Computed values

- Pt(111)/BaO(110) stack: r2SCAN+rVV10 with HSE06 band edges Schottky barrier height for electrons 1.45 eV
- Na(110) deposited on SiC(110) (F$\bar{4}$3m): r2SCAN+rVV10 with HSE06 band edges (remark: this method failed a lab check: a barrier's change between two metals on one substrate) Schottky barrier height for electrons 0.296 eV, Schottky barrier height for holes 1.93 eV
- Cu$_3$Au(111)/PbF$_2$(111) stack: r2SCAN+rVV10 with HSE06 band edges Schottky barrier height for electrons 2.21 eV
- FeNi$_3$(100) deposited on SiO$_2$(001) (P4$_1$2$_1$2): r2SCAN+rVV10 with HSE06 band edges (remark: this method failed a lab check: a barrier's change between two metals on one substrate) Schottky barrier height for electrons 3.29 eV, Schottky barrier height for holes 4.26 eV